First-principles data

[GGA-PBEsol] NiCo6Ge (P-6m2): lattice parameter a = 4.959 Å, c-axis lattice parameter = 4.012 Å, density = 9.423 g cm⁻³, mean nearest-neighbour (NN) spacing = 2.458 Å, shortest bond length from Co to its first coordination sphere = 2.449 Å, largest Co–ligand distance in the first coordination shell = 2.510 Å
[r²SCAN] Ti4VGe3 (I4/mcm), [110] axis strained uniaxially by -2.4%: lattice parameter a = 9.822 Å, c-axis lattice parameter = 5.034 Å, density = 6.297 g cm⁻³, mean nearest-neighbour (NN) spacing = 2.564 Å, shortest bond length from Ge to its first coordination sphere = 2.511 Å, largest Ge–ligand distance in the first coordination shell = 2.891 Å